| compound | theory | remark | hole barrier from the lower sheet into the upper [eV] |
|---|---|---|---|
| HfSe2 on BiClTe | r2SCAN+rVV10 with HSE06 band edges | this method failed a lab check: barrier for holes | -0.027 |